DFT results

Calculations on rhombohedral barium strontium arsenide BaSrAs (R$\bar{3}$m, no. 166) with a learned potential, on slabs that it relaxed and DFT didn't yield an area-weighted surface energy of the Wulff shape (MLIP-relaxed slabs, no DFT relaxation) of 0.35 J/m2, a relative area of the predominant {hkl} family on the equilibrium crystal shape (ECS), from MLIP-optimized slabs without DFT reoptimization of 33 %, a flatness of the Wulff polyhedron based on surface slabs relaxed only with a machine-learned force field of 1.91, an elongation of the Wulff construction from slabs optimized with a machine learning interatomic potential but not with DFT of 1 and an ECS sphericity from MLFF-relaxed slabs without DFT relaxation of 0.85.